Computed values

formula & symmetry & theory & computed gap between filled and empty levels [eV] \\
\hline
SnSi5 & Fmm2 & DFT (PBEsol) & 0.050 \\